Compound & Symmetry & Functional & Mean atomic volume [Å^3/atom] \\
\hline
Pb3TiO6 & Cmc2_1, orthorhombic & r²SCAN+rVV10 & 15.2 \\
Ni2CoSe4 & C2/m, monoclinic & r²SCAN & 16.7 \\
HfTaN & P4/nmm, tetragonal & GGA-PBEsol & 13.8 \\
In2Ir2O7 & Fd-3m & r²SCAN+rVV10 & 11.3 \\
Ag24CuSb7O32 & P1, triclinic & r²SCAN & 13.7 \\
ZnAl2GeN4 & Pmn2_1, orthorhombic & r²SCAN & 10.9 \\
BaSiP2 & C2/c, monoclinic & r²SCAN & 24.8 \\
CuGa5O8 & F-43m, cubic & HSE & 10.3 \\